Simulation summary

orthorhombic indium(III) selenide (space group Imm2), hydrogen interstitial, Δμ at the growth limit of lowest defect ΔHf; r2SCAN+rVV10 with HSE06 band edges; formation energy with Fermi level at valence band top (charge +1) 0.11 eV; formation energy with Fermi level at valence band top (charge 0) 1.23 eV; formation energy with Fermi level at valence band top (charge -1) 2.78 eV
orthorhombic Al₂CaSr₅O₈F₂ (space group Fmm2), magnesium at the aluminum position; r2SCAN with HSE06 band edges (remark: further charges may be stable); transition level above valence band (0/-1) 1.43 eV; transition level below conduction band (0/-1) 4.57 eV
tetragonal ZnSrF₄ (space group I4₁/a), oxygen at the fluorine position; r2SCAN with HSE06 band edges; emission width at 300 K (electron capture at charge 0) 0.85 eV
orthorhombic Sn₃TiO₈(011) slab (space group Immm), terminated by 2 O over 2 Sn, from the bulk band edges; DFT-r2SCAN; ionization energy 8.3 eV